DFT results

- Sn$_6$Ge$_5$Si [P1, triclinic], neutral Ge monovacancy (site 4 of 5), 24-atom supercell, elemental reference states: r2SCAN formation energy 2.5 eV
- SnGeTe2 [P4/mmm], neutral Ge vacancy, 32-atom cell, from the pure elements: r2SCAN (remark: doubtful: it includes the strain energy of another functional's geometry) formation energy -0.3 eV
- Sn$_2$Ge$_2$SSe$_3$ [R3m, rhombohedral], neutral S-on-Sn antisite (next to 3 Se), 32-atom supercell, elemental reference states: TPSS (remark: doubtful: it includes the strain energy of another functional's geometry) formation energy 2.0 eV
- ZnCdO$_2$ [Pmm2, orthorhombic], neutral Cd monovacancy, biaxial ε$_∥$ = +1%, (100) plane in the ordered lattice's basis, cell size 32 atoms, μ$_i$ at pure-element values: PBE formation energy 4.4 eV
- Mo$_3$WTe$_8$ [Pmm2, orthorhombic], neutral H at an interstitial site, 24-atom supercell, elemental reference states: PBE (remark: doubtful: it includes the strain energy of another functional's geometry) formation energy 0.6 eV
- IrRuO$_4$ [P$\bar{4}$2$_1$m, tetragonal], neutral O monovacancy (next to 1 Ir and 2 Ru), 24-atom supercell, elemental reference states: MACE-MPA-0 (machine-learned potential) formation energy 3.7 eV
- Zr$_2$Hf$_2$CN$_3$ [P$\bar{3}$m1, trigonal], neutral Zr monovacancy, 32-atom supercell, elemental reference states: SCAN (remark: doubtful: it includes the strain energy of another functional's geometry) formation energy 4.8 eV
- Nb$_3$TaAsP$_3$ [Pmm2, orthorhombic], neutral Nb monovacancy (next to 4 As and 2 P), 32-atom supercell, elemental reference states: r2SCAN formation energy 3.9 eV
- zinc-blende AlSb, neutral Al interstitial, 32-atom cell, Sb-rich growth conditions: PBE formation energy 2.7 eV
- ZnTe [F-43m], neutral Te interstitial, 32-atom cell, Te-rich: MACE-MPA-0 (machine-learned potential) formation energy 2.5 eV
- GaAlP$_2$ [P$\bar{4}$m2, tetragonal], neutral H at an interstitial site, 32-atom supercell, elemental reference states: PBE formation energy 1.9 eV
- SnGe$_4$Si [P3m1, trigonal], neutral Cu at an interstitial site, 54-atom supercell, elemental reference states: PBE (remark: doubtful) formation energy 1.2 eV
- Cs6AuCuO2 [P-6m2], neutral O vacancy, 30-atom cell, from the pure elements: MACE-MPA-0 (machine-learned potential) formation energy 3.6 eV
- Rh$_2$P [Fm$\bar{3}$m, cubic], neutral P monovacancy, 24-atom cell, Rh-rich growth conditions: LDA (remark: doubtful: it includes the strain energy of another functional's geometry) formation energy 3.9 eV
- TiP-type ZrAs, neutral Zr monovacancy, 32-atom cell, As-rich growth conditions: PBE formation energy 0.5 eV
- Ti$_2$ZrHfSe$_8$ [Pm, monoclinic], neutral Ti monovacancy (site 1 of 2), 24-atom supercell, elemental reference states: MACE-MPA-0+D3(BJ) (machine-learned potential) formation energy 4.2 eV
- SnSi$_3$ [R$\bar{3}$m, rhombohedral], neutral Si monovacancy (next to 1 Si and 3 Sn), 32-atom cell, Si-rich growth conditions: PBEsol formation energy 1.1 eV
- B2 MgLu [Pm-3m], neutral Mg vacancy, 32-atom cell, Mg-rich: PBEsol (remark: doubtful: it includes the strain energy of another functional's geometry) formation energy 1.8 eV
- GeSi$_3$ [R3, rhombohedral], neutral Ge monovacancy (site 2 of 3), 24-atom cell, Si-rich growth conditions: PBEsol formation energy 3.4 eV
- In4GaAs5 [R3m], neutral As vacancy (site 1 of 5), 30-atom cell, from the pure elements: WC (remark: doubtful: it includes the strain energy of another functional's geometry) formation energy 2.2 eV
- TaHf$_2$C$_3$ [Immm, orthorhombic], neutral C monovacancy (site 2 of 2), 30-atom supercell, elemental reference states: PET-MAD-S 1.6 (machine-learned potential) formation energy 1.4 eV
- ThB$_6$ [Pm$\bar{3}$m, cubic], neutral H at an interstitial site, 28-atom cell, B-rich growth conditions: PBEsol formation energy 1.1 eV
- schafarzikite-type NiSb$_2$O$_4$, neutral O interstitial, 28-atom supercell, elemental reference states: LDA (remark: not the ground state; doubtful: it includes the strain energy of another functional's geometry) formation energy -0.4 eV
- In$_3$NPAs [P3m1, trigonal], neutral P-on-N antisite, 24-atom supercell, elemental reference states: r2SCAN formation energy -1.5 eV
- GaCuGe$_2$O$_6$ [R3, rhombohedral], neutral Cu monovacancy, 40-atom supercell, elemental reference states: PBE+D3 (remark: doubtful: it includes the strain energy of another functional's geometry) formation energy -1.3 eV
- Mo4SSe7 [P3m1], neutral Se vacancy (site 1 of 7), 36-atom cell, from the pure elements: PET-OMat-S (machine-learned potential) (remark: doubtful: it includes the strain energy of another functional's geometry) formation energy 2.8 eV
- Ni$_3$Pd$_2$PtSi$_3$ [Amm2, orthorhombic], neutral Ni monovacancy (site 1 of 2), 36-atom supercell, elemental reference states: PBEsol formation energy 1.4 eV
- Nb$_2$S$_3$Se [P3m1, trigonal], neutral Se monovacancy, 24-atom supercell, elemental reference states: LDA (remark: doubtful: it includes the strain energy of another functional's geometry) formation energy 2.1 eV
- SiGe [C2/m, monoclinic], neutral Ge-on-Si antisite (site 3 of 3), 36-atom cell, Ge-rich growth conditions: r2SCAN formation energy 0.0 eV
- Ge$_2$SSe [Pmn2$_1$, orthorhombic], neutral Se-on-S antisite, 32-atom supercell, elemental reference states: PBE (remark: doubtful: it includes the strain energy of another functional's geometry) formation energy 0.1 eV
- GeSi9 [R3m], neutral Ge-on-Si antisite (site 3 of 9), 30-atom cell, Ge-rich: SevenNet-l3i5 (machine-learned potential) formation energy 0.0 eV
- Ga4Al3As7 [Cm], neutral Ga vacancy (site 4 of 4), 42-atom cell, from the pure elements: PBE (remark: doubtful: it includes the strain energy of another functional's geometry) formation energy 3.2 eV